Computed values

trigonal Mg<sub>3</sub>Pd<sub>4</sub>Ga<sub>2</sub> (space group P-3m1), +1.2% (0001) biaxial strain
functional: SOGGA
DOS within ~0.2 eV of E<sub>F</sub>: 0.368 states/eV per atom
average in-plane stress (tensile positive): 2.879 GPa